Ba3CaSb4Sn2 in C2 | HSE06 (remark: doubtful: it includes the strain energy of another functional's geometry) | alloy formation enthalpy from the Immm parent compounds Ba2SnSb2 and Ca2SnSb2 22.50 meV per atom
Ag4Cu3Ni2 in C2/m | PET-OMat-S (machine-learned potential) | heat of formation 0.1 eV atom⁻¹
TiSn2TaS8 in P2/m, sheet, 1 layer | rVV10 | cleavage energy 0.4 J m-2
Y6Au5Sn in Cmmm, (010) surface, 15.2 Å film | r2SCAN+D3(BJ) | density of electronic states g(E) within roughly 0.2 eV on either side of the Fermi level 0.522 states/eV per atom
Ag2Ba4N, (010) thin film, roughly 12 angstroms thick, using the ordered phase's crystallographic axes | HISS | work function Φ 2.1 eV
GeMnRhTi in F-43m, (110) surface plane, 12.6 Å slab | BEEF-vdW | theoretical band gap E_g 0.0 eV
Pd2In3 in P-3m1, (11-20) surface, 9.1 Å film | HSE06 | density of electronic states g(E) within roughly 0.2 eV on either side of the Fermi level 0.302 states/eV per atom
HfSeTa in P4/nmm | rev-vdW-DF2 | density of electronic states g(E) within roughly 0.2 eV on either side of the Fermi level 0.619 states/eV per atom
TaRu5Si4 in P4/mmm, (101) surface, 5.7 Å film | PBEsol | specific surface energy 2.9 J m-2
In3MgSn2, (010) thin film, ~14 Å thick, indexed on the ordered crystal's axes, outermost Sn replaced by Sb | r2SCAN | work function Φ 3.9 eV
CHf4N4Nb in R3m, neutral missing hafnium atom (site 2 of 4), 30-atom cell, chemical potentials of the pure elements | r2SCAN | formation enthalpy 3.3 eV
Ba4MnCuSi6 in Fmm2 | PBEsol (remark: not the ground state) | density of electronic states g(E) within roughly 0.4 eV on either side of the Fermi level 0.563 states/eV per atom | spin polarization near the Fermi level -24.40 % | maximum site-projected spin moment 3.421 Bohr magnetons | alloy formation enthalpy from the Fmmm parent compounds Ba2CuSi3 and Ba2MnSi3 6.971 meV per atom
wurtzstannite Cu2GeHgS4 | HSE06 | theoretical band gap E_g 1.2 eV [experimental value: band gap 1.6 eV (high-temperature orthorhombic)]
Mg3ZnCd2Se3Te3 in Cm | PBEsol | heat of formation -0.8 eV atom⁻¹
ordered Cd0.5Zn0.5O in Pna2_1, (010) surface plane, 10.3 Å slab | HLE16 | E_vac − E_CBM 4.8 eV
NbRu3 in P6_3/mmc, (0001) surface plane, 4.3 Å slab | PBEsol | specific surface energy 2.5 J m-2
Au2BaBiIn in I-4m2, cadmium on the indium site, substituted fraction x = 1/5 | optB88-vdW | density of electronic states g(E) within roughly 0.4 eV on either side of the Fermi level 0.477 states/eV per atom
BrLiO2Po in P2_1/m, (010) surface plane, 4.1 Å slab | r2SCAN | E_vac − E_CBM 3.7 eV
AlPt2Y in R-3m | optB88-vdW | density of electronic states g(E) within roughly 0.2 eV on either side of the Fermi level 0.475 states/eV per atom | average v_F 6.347 10⁵ m/s
Ga2GeO5 in Pnnm, carbon on the gallium site (5-fold site), substituted fraction x = 1/8 | r2SCAN (remark: doubtful) | M_tot per cell 0.500 Bohr magnetons | maximum site-projected spin moment 0.091 Bohr magnetons
IrNi2PdSi2 in P4mm, neutral palladium-on-nickel antisite, 24-atom cell, chemical potentials of the pure elements | PBEsol | formation enthalpy 0.5 eV
InPt4Sc3 in R-3m, neutral missing scandium atom (14-fold site), 32-atom cell, chemical potentials of the pure elements | PBEsol | formation enthalpy 3.5 eV
Ir2NiCu2Al3 in Cmm2, Pd substituting for Ni, 1 in 4 | r2SCAN+rVV10 | density of electronic states g(E) within roughly 0.4 eV on either side of the Fermi level 0.450 states/eV per atom
Ca2I6Mn, neutral missing manganese atom in a sheet, periodic cell with 36 atoms | r2SCAN+rVV10 (remark: doubtful: the moment doesn't fit the electron count, so bands are partly filled on this k-mesh) | M_tot per cell 14.63 Bohr magnetons | maximum site-projected spin moment 4.481 Bohr magnetons
Cu5NiV2 in P-4m2 | r2SCAN | density of electronic states g(E) within roughly 0.4 eV on either side of the Fermi level 0.741 states/eV per atom
MoV6 in C2/m, (100) surface plane, 17.8 Å slab | PET-MAD-S 1.6 (machine-learned potential) | specific surface energy 3.1 J m-2
S4Se4Sn3Ta in Pm, 2D slab, layer count 1 | HISS | theoretical band gap E_g 0.0 eV
Al5InP5Sb in Cm | r2SCAN | lattice constant a 13.27 Å | lattice parameter b 3.996 Å | c-axis length 11.32 Å
Mo12Rh3Pb in Fm-3 | MACE-MPA-0 (machine-learned potential) | heat of formation 0.1 eV atom⁻¹
Ru4Ti3W in R-3m, (11-20) surface plane, 6.5 Å slab | r2SCAN | density of electronic states g(E) within roughly 0.2 eV on either side of the Fermi level 0.739 states/eV per atom
NbS6Se4Sn4 in P3m1 | OFR2 | density of electronic states g(E) within roughly 0.4 eV on either side of the Fermi level 0.176 states/eV per atom
Ag7AuCu in Cm | optB86b-vdW | density of electronic states g(E) within roughly 0.4 eV on either side of the Fermi level 0.266 states/eV per atom